Computed values

[r2SCAN+U] LaBi₃Mn₈O₂₀ [Pm]: pressure coefficient of the band gap dE_g/dP = -2.8 meV/GPa, calculated volumetric deformation potential of the energy gap = 0.40 eV, calculated derivative of the smallest direct gap with respect to ln V = -0.16 eV, volume scaling exponent of the magnetic moment = 0.31, bulk modulus = 141 GPa
[r2SCAN+rVV10] Sr₃SbP [P2₁/c]: pressure coefficient of the band gap dE_g/dP = 32.4 meV/GPa, calculated volumetric deformation potential of the energy gap = -1.10 eV, calculated derivative of the smallest direct gap with respect to ln V = -1.15 eV, bulk modulus = 33.9 GPa
[DFT-r2SCAN] Sn₂IF₃ [C222₁]: pressure coefficient of the band gap dE_g/dP = -178 meV/GPa, calculated volumetric deformation potential of the energy gap = 2.28 eV, calculated derivative of the smallest direct gap with respect to ln V = 2.00 eV, bulk modulus = 12.8 GPa
[r2SCAN+rVV10] C₈H₁₆Cl₂S₂Se [C2/c]: pressure coefficient of the band gap dE_g/dP = -4.2 meV/GPa, calculated volumetric deformation potential of the energy gap = 0.06 eV, calculated derivative of the smallest direct gap with respect to ln V = 0.04 eV, bulk modulus = 13.6 GPa
[r2SCAN+U+rVV10] MnCl₂·H₂O [Pnma]: pressure coefficient of the band gap dE_g/dP = -75.7 meV/GPa, calculated volumetric deformation potential of the energy gap = 1.96 eV, calculated derivative of the smallest direct gap with respect to ln V = 1.83 eV, volume scaling exponent of the magnetic moment = 0.01, bulk modulus = 25.9 GPa
[DFT-r2SCAN] KBePO₄ [Pna2₁]: pressure coefficient of the band gap dE_g/dP = 109 meV/GPa, calculated volumetric deformation potential of the energy gap = -6.56 eV, calculated derivative of the smallest direct gap with respect to ln V = -6.56 eV, bulk modulus = 60.0 GPa
[DFT-r2SCAN] Mg₂In₃VS₈ [R3̄m]: pressure coefficient of the band gap dE_g/dP = -11.6 meV/GPa, calculated volumetric deformation potential of the energy gap = 0.87 eV, calculated derivative of the smallest direct gap with respect to ln V = 0.83 eV, volume scaling exponent of the magnetic moment = 0.24, bulk modulus = 75.1 GPa
[DFT-r2SCAN] Rb₃SeF₇ [P4/mbm]: pressure coefficient of the band gap dE_g/dP = 0.2 meV/GPa, calculated volumetric deformation potential of the energy gap = -0.01 eV, calculated derivative of the smallest direct gap with respect to ln V = 0.04 eV, bulk modulus = 27.8 GPa
[r2SCAN+U] Tl2Fe(SO4)2·6H2O [P21/c]: pressure coefficient of the band gap dE_g/dP = -12.0 meV/GPa, calculated volumetric deformation potential of the energy gap = 0.32 eV, calculated derivative of the smallest direct gap with respect to ln V = 0.33 eV, volume scaling exponent of the magnetic moment = 0.00, bulk modulus = 26.9 GPa
[r2SCAN+U] ZnCoO₃ [P1̄]: pressure coefficient of the band gap dE_g/dP = -11.4 meV/GPa, calculated volumetric deformation potential of the energy gap = 2.14 eV, calculated derivative of the smallest direct gap with respect to ln V = 2.25 eV, volume scaling exponent of the magnetic moment = 1.00, bulk modulus = 188 GPa
[r2SCAN+U] CoIn₂GeO₆ [R3]: pressure coefficient of the band gap dE_g/dP = 11.0 meV/GPa, calculated volumetric deformation potential of the energy gap = -1.83 eV, calculated derivative of the smallest direct gap with respect to ln V = -1.83 eV, volume scaling exponent of the magnetic moment = 0.00, bulk modulus = 167 GPa
[DFT-r2SCAN] Cs₂NaVO₄ [P2₁/m]: pressure coefficient of the band gap dE_g/dP = 17.1 meV/GPa, calculated volumetric deformation potential of the energy gap = -0.61 eV, calculated derivative of the smallest direct gap with respect to ln V = -0.60 eV, bulk modulus = 35.7 GPa